Computed values

CdCl2-type cadmium dibromide, +4.5% uniaxial strain along [11-20], other dimensions held | r2SCAN+D3(BJ) | E(ε) − E(0): 7.695 meV atom⁻¹ | applied uniaxial stress (σ > 0 for tension): 1.992 GPa
Mg3Sb2 in P-3m1, +3% biaxial strain in the (0001) plane | r2SCAN | E(ε) − E(0): 15.10 meV atom⁻¹ | half-trace of the in-plane stress tensor (compression negative): 2.931 GPa
gallium monoarsenide (GaAs), +2.4% biaxial strain in the (001) plane | PBE | E(ε) − E(0): 8.340 meV atom⁻¹ | half-trace of the in-plane stress tensor (compression negative): 2.277 GPa
trigonal BaAlGeH in P3m1, no. 156, -2% biaxial strain in the (0001) plane | CHGNet 0.3.0+D3(BJ) (machine-learned potential) | E(ε) − E(0): 4.432 meV atom⁻¹ | half-trace of the in-plane stress tensor (compression negative): -1.678 GPa
zinc-blende ZnSe in F-43m, -2% uniaxial strain along [001] | Stillinger-Weber (force field) | E(ε) − E(0): 1.727 meV atom⁻¹ | applied uniaxial stress (σ > 0 for tension): -1.204 GPa
tetragonal B₂NAs in P4̄m2, no. 115, +1.5% uniaxial strain along [110] | PBEsol | E(ε) − E(0): 2.116 meV atom⁻¹ | applied uniaxial stress (σ > 0 for tension): 4.988 GPa
orthorhombic boron nitride (BN) in Fmm2, no. 42, -1.5% biaxial strain in the (010) plane | rev-vdW-DF2 | E(ε) − E(0): 14.04 meV atom⁻¹ | half-trace of the in-plane stress tensor (compression negative): -17.22 GPa
marcasite-type iron diselenide in Pnnm, no. 58, -2.4% biaxial strain in the (100) plane | WC | E(ε) − E(0): 18.33 meV atom⁻¹ | half-trace of the in-plane stress tensor (compression negative): -7.831 GPa